LuGe₂NbO₈ (space group I-4m2, no. 119); DFT-r2SCAN; cell volume per atom: 11.7 A^3/atom
LiAgTaNbO₆ (space group C2, no. 5), neutral native Nb interstitial, cell size N_atoms = 30; DFT (LDA); calculated largest spacing between adjacent energy levels near the Fermi level: 1.132 eV; calculated energy gap between occupied and unoccupied states: 0.000 eV
NbMo₂ReS₈ (space group Pm, no. 6), nanosheet, 1 layer thick; rev-vdW-DF2; valence band maximum below the vacuum level: 5.61 eV
(110) CsCl-type iron monoaluminide surface, d_slab = 8.1 Å; PBE+rVV10L; work function: 4.62 eV